* silicon-doped tetragonal-phase HfO<sub>2</sub> (P42/nmc), doping level 6.25% of cation sites, ε<sub>xx</sub> = ε<sub>yy</sub> = -2% referred to the polar phase's (001) plane, this phase's own lowest-energy orientation, one SQS realization, Hf<sub>30</sub>Si<sub>2</sub>O<sub>64</sub>: DFT-LDA (remark: not checked against measurements; the tetragonal cell is distorted, and is tetragonal only on average) mean electronic dielectric constant 5.02
* the reaction RhCl(PF3)2* + Al* → Rh(PF3)2* + AlCl* on Rh(111): rev-vdW-DF2 (remark: this method missed its lab check) activation barrier with respect to the separately adsorbed reactants 0.05 eV
* gas-phase dissociative electron attachment e⁻ + Hf(NMe2)2(OH)2 → Hf(NMe2)2(OH)⁻ + OH: r2SCAN-D4//ωB97X-D3(BJ) (remark: not checked against measurements) 0 K thermochemical threshold energy 5.36 eV
* Si, cadmium on a lattice site, defect charge +1, electron spin 3/2, local symmetry close to T<sub>d</sub>: HSE06 hybrid DFT spin population summed over all Cd atoms 0.37 electrons, spin population summed over all Si atoms 2.63 electrons
* gas-phase ion-pair dissociation e⁻ + MgBr(OH) → Mg(OH)⁺ + Br⁻ + e⁻: ωB97M-V//ωB97X-D3(BJ) (remark: not checked against measurements) 0 K thermochemical threshold energy 8.28 eV
* NiAs-type NbS (space group P63/mmc), r2SCAN structure: LAK + Boltzmann transport with a constant mean free path (remark: the same calculation in r2SCAN missed its lab check; the lattice has imaginary phonons at 295 K in one or more functionals) apparent carrier concentration from the magnitude of the mean Hall coefficient at 295 K 4.63 ×10²² cm⁻³, Hall mobility per nanometre of carrier mean free path (T = 295 K) 1.73 cm² V⁻¹ s⁻¹
* decomposition of adsorbed SiH<sub>2</sub>N(C(CH<sub>3</sub>)(NCH<sub>3</sub>))(CH<sub>3</sub>) to adsorbed SiHN(C(CH<sub>3</sub>)(NCH<sub>3</sub>))(CH<sub>3</sub>) and an adsorbed hydrogen atom on the silicon-terminated (111) surface of NiSi<sub>2</sub>: rev-vdW-DF2 (remark: this method missed its lab check) forward activation barrier from the adsorbed reactant 0.52 eV
* alpha-Ga2O3 (space group R-3c), Si on Ga's site, charge +1, no free-carrier scattering, averaged over directions: PBEsol (partly with r2SCAN force constants) + T-matrix and Boltzmann transport (remark: the same calculation in r2SCAN missed its lab check on dopants that give free carriers; the defect's scattering is probably a little low) defect concentration giving Δκ<sub>L</sub>/κ<sub>L</sub>,0 = −10% at 300 K 2.1e+20 cm^-3
* a-InGaZnO<sub>4</sub> at a low density of 5.24 g/cm³, nearest metal to an H on metal at interstitial H (charge -1): HSE06 on r2SCAN geometries (remark: such values missed their lab check, which had only other elements; a learned potential made the glass; some sites include a lasting rearrangement of the glass; most sites probably have a lower form) mean magnitude of the ¹¹⁵In quadrupolar coupling constant C_Q over 10 sites where that atom is In 309 MHz, ¹¹⁵In C_Q magnitude (min. of 10 In sites) 209 MHz, highest absolute value of C_Q(¹¹⁵In) across 10 sites occupied by indium 477 MHz, spread (1 s.d.) in the absolute value of the nuclear quadrupole coupling constant C_Q of ¹¹⁵In among 10 sites where the atom is indium 95 MHz, size of the quadrupole coupling C_Q of ¹¹⁵In (mean over the 5 sites where it's bonded to 4 O and 1 H) 342 MHz, size of the quadrupole coupling C_Q of ¹¹⁵In (mean over the 5 sites where it's bonded to 5 O and 1 H) 276 MHz
* As dangling bond (backed by one As, one Ga and one In) with added H near the interface of Al2O3 on As-terminated In0.5Ga0.5As(001), in In<sub>0.5</sub>Ga<sub>0.5</sub>As, 1.3 Å from the lower As-terminated In<sub>0.5</sub>Ga<sub>0.5</sub>As(001)/Al<sub>2</sub>O<sub>3</sub> interface (no. 2): HSE06 hybrid DFT (remark: one site in one model; shallow levels aren't counted; a lower structure may be missing) charge state stable throughout the band gap of In<sub>0.5</sub>Ga<sub>0.5</sub>As 0.00 e
* clean W(110), F atom (bonded to 2 W of the surface) of reacted SiF4 (split into F3Si (on W) and F (on W)), θ = 0.88 nm⁻²: RPBE ΔSCF on r2SCAN+rVV10 geometries (remark: its lab check passed, but had no case like this; other products may be lower) binding energy of the F 1s photoemission line (zero at the Fermi level, calibrated using one measured line) 684.21 eV
* bare (110) face of NiAl, F atom (bonded to C; one of 2 alike) of intact adsorbed CF2, θ = 1.08 nm⁻²: PBEsol ΔSCF on r2SCAN+rVV10 geometries (remark: its lab check passed, but had no case like this; at best metastable, as a reacted form is lower) binding energy of the F 1s photoemission line (zero at the Fermi level, calibrated using one measured line) 686.84 eV
* wurtzite-type GaN with yttrium substituted on 16.7% of the cation sites, (0001) film, 0% biaxial strain, one Ga<sub>40</sub>Y<sub>8</sub>N<sub>48</sub> SQS, single-domain: DFT (PBEsol) (remark: not checked against measurements) e<sub>33</sub> 1.35 C/m², e<sub>31</sub> -0.57 C/m², e<sub>15</sub> -0.34 C/m², e<sub>31</sub>,f -1.13 C/m²
* homogeneous gas-phase protolytic reaction between SiBr<sub>4</sub> and HI producing SiBr<sub>3</sub>I and HBr: ωB97M-V//ωB97X-D3(BJ) (remark: this method missed its lab check on activation energies) activation enthalpy at 298 K relative to the separated reactants on the singlet surface 181.5 kJ/mol
* gas-phase dissociative electron attachment e⁻ + GeH3Ph → GeH2Ph⁻ + H: B2GP-PLYP-D3(BJ)//ωB97X-D3(BJ) (remark: not checked against measurements) 0 K thermochemical threshold energy 1.77 eV
* [Fe(CH<sub>4</sub>N<sub>2</sub>O)(H<sub>2</sub>O)<sub>5</sub>]³⁺(aq), octahedral, sextet, ligand bound by 1 carbonyl O; ligand, in any protonation state: urea: B3LYP-D4/C-PCM with no outer waters harmonic wavenumber of the highest-frequency mode 3801 cm^-1